Q: What does DFT (r2SCAN) give for FeIr₂Al₄ [R3̄m, no. 166]?
A: The m(Fe) is 2.52 Bohr magnetons and the m(Ir) is 0.04 Bohr magnetons.

Q: What does r2SCAN+rVV10 give for C₉H₆EuN₃O₇ [P1̄, no. 2]?
A: The m(Eu) is 6.04 Bohr magnetons.

Q: What does r2SCAN+U give for VSi₂O₆ [C2/c, no. 15]?
A: The m(V) is 0.79 Bohr magnetons.

Q: What does r2SCAN+U give for EuFe₄Cm₃O₁₂ [Pm, no. 6]?
A: The m(Eu) is 6.00 Bohr magnetons.

Q: What does DFT (r2SCAN) give for MnNi₁₄Pt [Amm2, no. 38]?
A: The m(Mn) is 3.58 Bohr magnetons and the m(Pt) is 0.30 Bohr magnetons.

Task: estimate the DFT (r2SCAN) result for Ni₆IrPd [P4/mmm, no. 123].
Answer: m(Ir) 0.85 Bohr magnetons and m(Pd) 0.24 Bohr magnetons

Q: What does DFT (r2SCAN) give for MnCuAuZn [F-43m]?
A: The m(Mn) is 4.03 Bohr magnetons, the m(Cu) is 0.04 Bohr magnetons, the m(Au) is 0.07 Bohr magnetons and the m(Zn) is -0.04 Bohr magnetons.

Q: What does r2SCAN+U give for NaCrF₆ [Pnma, no. 62]?
A: The m(Cr) is 0.85 Bohr magnetons.

Task: estimate the DFT (r2SCAN) result for CoNi₂ [C2/m, no. 12].
Answer: m(Co) 1.99 Bohr magnetons

Task: estimate the DFT (r2SCAN) result for Sc₁₂Ni₆Zn [Im3̄, no. 204].
Answer: m(Sc) 0.07 Bohr magnetons and m(Ni) 0.05 Bohr magnetons

Q: What does DFT (r2SCAN) give for Fe2Ni5Si [Pbam]?
A: The m(Fe) is 3.10 Bohr magnetons.

Task: estimate the r2SCAN+U result for Li₂CeCmMo₄O₁₆ [P4̄, no. 81].
Answer: m(Ce) 0.94 Bohr magnetons and site-projected magnetic moment of curium 6.47 Bohr magnetons

Q: What does DFT (r2SCAN) give for Co2MnS4 [Imma]?
A: The m(Mn) is 3.39 Bohr magnetons.

Task: estimate the DFT (r2SCAN) result for FrAmO2(NO3)3 [R-3c].
Answer: m(Am) 2.59 Bohr magnetons

Task: estimate the r2SCAN+rVV10 result for C₁₂H₁₂Br₂CuN₂ [C2/c, no. 15].
Answer: m(N) 0.05 Bohr magnetons, m(Cu) 0.58 Bohr magnetons and m(Br) 0.09 Bohr magnetons

Task: estimate the r2SCAN+U result for Co₂FeV₃(PO₄)₆ [P1, no. 1].
Answer: m(Fe) -4.01 Bohr magnetons